- the gas-phase dissociation BBr3(NHMe2)⁻ (in loosely held pieces) → BBr2(NHMe2)⁻ + Br: ωB97M-V//ωB97X-D3(BJ) (remark: not checked against measurements) reaction energy for dissociation at 0 K 4.07 eV
- gas-phase dissociation Pt(CO)2(py)⁺ → Pt(CO)2⁺ + pyridine, py: pyridine: ωB97M-V//ωB97X-D3(BJ) (remark: not checked against measurements; far from the other functionals) reaction energy for dissociation at 0 K 2.38 eV
- gas-phase dissociation La(NH2)(OiPr)2⁺ → La(NH2)(OiPr) + OiPr⁺ (rearranged): ωB97M-V//ωB97X-D3(BJ) (remark: not checked against measurements) reaction energy for dissociation at 0 K 2.95 eV
- the gas-phase dissociation Fe(CO)3(thf)⁺ → Fe(CO)2(thf)⁺ + CO, thf: tetrahydrofuran: ωB97M-V//ωB97X-D3(BJ) (remark: not checked against measurements; far from the other functionals; a ground state's spin is unsure) reaction energy for dissociation at 0 K 0.92 eV